Calculated properties

Crystal  Case  Method  Remark  Log10 of the reaction probability per collision (100 °C, high-pressure limit)  Log10 of the reaction probability per collision (200 °C, high-pressure limit)  Log10 of the reaction probability per collision (300 °C, high-pressure limit)  Log10 of the reaction probability per collision (400 °C, high-pressure limit)
the gas-phase protolysis Si(CH3)2(OH)2 + H2O → Si(CH3)(OH)3 + CH4  -  transition-state theory with Eckart tunneling on ωB97M-V//ωB97X-D3(BJ)  this method missed its lab check on rates  -28.4  -23.7  -20.6  -18.3
SiH₂Cl₂ + CH₃SH → SiH₂ClSCH₃ + HCl (gas-phase protonolysis)  -  transition-state theory with Eckart tunneling on ωB97M-V//ωB97X-D3(BJ)  this method missed its lab check on rates; part of the path wasn't followed, so the barrier may be higher  -18.9  -16.0  -14.0  -12.6
the gas-phase protolysis SiH2ClNH2 + NH3 → SiH2(NH2)2 + HCl  -  transition-state theory with Eckart tunneling on ωB97M-V//ωB97X-D3(BJ)  this method missed its lab check on rates  -9.9  -8.8  -8.0  -7.5
WCl₆ + H₂O₂ → W(OOH)Cl₅ + HCl (gas-phase protonolysis)  -  transition-state theory with Eckart tunneling on ωB97M-V//ωB97X-D3(BJ) (ωB97X-V for some structures)  this method missed its lab check on rates  -15.1  -12.8  -11.3  -10.2
metathesis reaction Al(CH₃)₂Cl + SiH(CH₃)₃ → AlH(CH₃)Cl + Si(CH₃)₄ in the gas phase  -  transition-state theory with Eckart tunneling on ωB97M-V//ωB97X-D3(BJ)  not checked against measurements  -19.8  -16.9  -15.0  -13.7
gas-phase silylation MgCp2 + SiH4 → Mg(SiH3)Cp + CpH  -  transition-state theory with Eckart tunneling on ωB97M-V//ωB97X-D3(BJ)  not checked against measurements  -25.4  -20.6  -17.5  -15.3
Sn(CH₃)(OH)₃ + H₂O → Sn(OH)₄ + CH₄ (gas-phase protonolysis)  -  transition-state theory with Eckart tunneling on ωB97M-V//ωB97X-D3(BJ)  this method missed its lab check on rates  -22.7  -19.2  -16.7  -14.9
the gas-phase abstraction Rh(EtCp)(chd) + F → Rh(cyclo[C(CHCH3)CHCHCHCH])(chd) + HF  chd: 1,3-cyclohexadiene  transition-state theory with Eckart tunneling on ωB97M-V//ωB97X-D3(BJ)  not checked against measurements; in ωB97M-V at 300 °C it's limited by collisions, so only an upper bound; overstated, as the saddle lies below the reactants  0.0  0.0  0.0  0.0
B(CH₃)₂(OH) + H₂O → B(CH₃)(OH)₂ + CH₄ (gas-phase protonolysis)  -  transition-state theory with Eckart tunneling on ωB97M-V//ωB97X-D3(BJ)  this method missed its lab check on rates  -21.5  -18.1  -15.7  -14.0
vapor-phase conversion of GeH₄ and CF₃ into GeH₃ and CHF₃ by an abstraction mechanism  -  transition-state theory with Eckart tunneling on ωB97M-V//ωB97X-D3(BJ)  -  -4.3  -4.0  -3.8  -3.6
ReF₆ + HCl → ReClF₅ + HF (gas-phase protonolysis)  -  transition-state theory with Eckart tunneling on ωB97M-V//ωB97X-D3(BJ)  this method missed its lab check on rates; strong spin-orbit coupling is left out  -17.8  -14.9  -13.0  -11.6
gas-phase oxidative addition of N₂H₄ to Ru(CH₂CHCH₂)₂ to form Ru(CH₂CHCH₂)₂(NH₂)₂  -  transition-state theory with Eckart tunneling on ωB97M-V//ωB97X-D3(BJ)  this method missed its lab check on rates; spin-contaminated; may be far slower at low pressure  -9.9  -9.1  -8.5  -8.0